Computed values

SCAN+rVV10 predicts that WMoMg2Se8 (C2) (remark: doubtful: the cell and its end members may not have kept one structure) has an energy of mixing ΔE_mix (reference states: MgWSe4 and MgMoSe4, both in space group C2/c) of -0.048 meV/atom.